Calculated properties

[PBEsol] tetragonal Sc-Ru-Al compound ScRuAl5 (space group P4/mmm): elastic constant C33 = 184.4 GPa, elastic constant C44 = 80.92 GPa, Poisson's ratio (Hill average) = 0.238, longitudinal speed of sound in a polycrystal = 7.052 km/s, transverse speed of sound in a polycrystal = 4.134 km/s, elastic Debye temperature = 532.9 K
[HSE06] hexagonal ZrHfSbP (space group P-6m2): elastic constant C33 = 219.4 GPa, elastic constant C44 = 122.2 GPa, Poisson's ratio (Hill average) = 0.252, longitudinal speed of sound in a polycrystal = 5.204 km/s, transverse speed of sound in a polycrystal = 2.995 km/s, elastic Debye temperature = 360.8 K